When ordered Sn0.3125Ge0.25Si0.4375 (Pm) is calculated with DFT (PBEsol), the volume per atom is 25 Å³/atom.
We ran evGW0@r2SCAN on C11H15AuCl2N2O2 (P1) and found that its calculated band gap is 4.3 eV.
We ran BLYP on Pb5Ge4Si7 (Pm) (+3.6% shear deformation between [010] and [001]) and found that its mean density of states in a window of roughly ±0.4 eV centred on EF is 0.221 states/eV per atom.
We ran DFT (PBEsol) on K2CuC2O6 (Fdd2) (at 3 GPa) and found that its largest atomic spin magnetic moment is 0.587 μ_B.
When MgTi3Fe4 (R-3m) is calculated with r2SCAN meta-GGA (remark: doubtful), the theoretical density is 5.716 g/cm3, the mean nearest-neighbor separation is 2.602 Å, the a-axis length is 4.306 Å, the lattice parameter c is 21.24 Å and the avg. NN distance at the Fe site (14 neighbors) is 2.819 Å.
When Pt3Ni (P4/mmm) (uniaxial [001] strain of +1.6%, laterally clamped) is calculated with EAM (force field), the strain energy is 2.839 meV per atom and the axial stress under uniaxial loading (tensile positive) is 4.072 GPa.
When TiAu2 (I4/mmm) is calculated with DFT-LDA, the calculated band gap is 0.0 eV.
When layered hexagonal MgMoN2 is calculated with GW (G0W0 from HSE06), the calculated direct band gap is 2.430 eV.
When NaAlS2 (R-3m) is calculated with PBEsol+U, the conduction-band effective mass is 0.22 m_0.
We ran HSE06 hybrid DFT on Ga4SiC4 (P63mc) (+0.75% biaxial strain parallel to (0001)) and found that its volume per atom is 12 Å³/atom.
We ran HSE06 hybrid DFT on Al2IrCrO8 (Cmmm) and found that its magnetic moment is 0.2 μ_B/atom.
When CoNi12Cu3 (P4/mmm) is calculated with r2SCAN+rVV10, the enthalpy of formation is 0.0 eV atom⁻¹.
We ran r2SCAN meta-GGA on Fe4Co3 (I4/mmm) (16 GPa) and found that its mean density of states in a window of roughly ±0.2 eV centred on EF is 0.491 states/eV per atom, its spin polarization near the Fermi level is -50.09 % and its largest atomic spin magnetic moment is 2.875 μ_B.
When Cd6SSeTe4 (Cm) is calculated with r2SCAN meta-GGA, the transverse acoustic velocity vT in polycrystalline form is 1.386 km s⁻¹ and the θD from the mean sound velocity is 144.3 K.
We ran EAM (force field) on Pt3Ag7 (Amm2) and found that its polycrystalline shear modulus in the Voigt-Reuss-Hill approximation is 43.00 GPa, its aggregate Young's modulus Y (VRH) is 116.3 GPa, its isotropic Poisson ratio (VRH) is 0.353, its speed of sound (longitudinal, polycrystalline) is 3.678 km s⁻¹, its transverse acoustic velocity vT in polycrystalline form is 1.755 km s⁻¹ and its θD from the mean sound velocity is 233.5 K.
When CdGeCl6 (R-3) is calculated with WC, the calculated direct band gap is 1.689 eV.